[HSE] sapphire (aluminum(III) oxide), Ta interstitial defect (Ta(i)), charge +2, spin 1/2, about Ci symmetry, nucleus: Al with 6 O at 1.80 to 2.00 Å, 2.91 Å from the atom with the most spin, mean of 2 alike (remark: this charge is never the stable one): spin density integrated over the atom's Voronoi cell = 0.003 electrons, atomic s spin population ρ_s (PAW sphere) = 0.001 electrons, d contribution to the site's PAW-sphere spin magnetisation = 0.001 electrons
[RPBE//r²SCAN+rVV10] α-cristobalite SiO2(101) with single silanols (one OH per surface Si) at 4.9 per nm², reaction O-H* + ZrCp(NMe2)3 → O-Zr(C5H5)(NMe2)2* + HNMe2 (first ligand exchange), in-plane supercell area 1.63 nm² (remark: r2SCAN+rVV10 missed its lab check on barriers; a barrierless path may exist; a higher saddle may lie on the way; the saddle covers only a later part of the step; the saddle covers only part of the step): reverse barrier from the adsorbed products = -0.13 eV
[LC-ωPBE-D3(BJ)/SMD//B3LYP-D4] HF2⁻-induced Si–H bond rupture in SiH(SiH3)F-H (a molecular model of silicon) in aqueous media, associative pathway, 3 additional explicit waters, etchant concentration 1 mol/L (remark: this method missed its lab check; the change with temperature is unreliable): log10 of the pseudo-first-order Eyring rate constant per bond in s⁻¹ at 80 °C and 1 mol/L etchant = 3.1
[RPBE//rev-vdW-DF2] reaction Rh(hfac)(CO)* → Rh(hfac)* + CO* on Rh(100), hfac: hexafluoroacetylacetonate: activation energy from the adsorbed reactant = 0.47 eV
[rev-vdW-DF2] AlH3(N(CH3)3) adsorbed on Al/Ni-terminated NiAl(110) precovered with 2.4 dmap per nm², 1.64 nm² cell, dmap: 1-dimethylamino-2-propoxide (remark: the layer has a lower arrangement that the search missed): net charge of the adsorbed species by Bader analysis = 0.37 e, ΔWF on adsorption = 0.14 eV, maximum harmonic vibrational wavenumber of the adsorbate = 3073 cm-1
[PBE0-D3(BJ)/SMD//B3LYP-D4] the aqueous oxidation of the Si-Si bond of SiH2(OH)-SiH3 (a cluster model of silicon) by peracetic acid with HF, 3 further explicit waters, etchant at 1 mol/L, its parts already together, multistep oxidation (remark: this method missed its lab check): largest free energy barrier at 25 °C measured from the reactants or any preceding minimum = 71.2 kJ/mol, log10 k (Eyring, per bond, k in s⁻¹, 25 °C, 1 M preassociated etchant) = 0.3
[ωB97M-V/C-PCM//B3LYP-D4] aqueous germanium–germanium bond oxidation in the Ge(OH)F2–GeH3 cluster model of Ge with peracetic acid as the oxidant, 3 further explicit waters, etchant at 1 mol/L, a second alternative to the lowest path found, multistep oxidation (remark: this method missed its lab check; rough, as a constrained structure stands in for a saddle; ωB97M-V's barriers for Ge and SiGe are far above those from measured etch rates): largest free energy barrier at 25 °C measured from the reactants or any preceding minimum = 104.5 kJ/mol
[G0W0@ωB97X-D3(BJ)//ωB97X-D3(BJ)] gaseous Ti(NEt2)2, name: bis(diethylamido)titanium (remark: not checked against measurements): IE of occupied level 19, numbered from the top with degenerate levels merged = 24.1 eV, IE of occupied level 20, numbered from the top with degenerate levels merged = 26.9 eV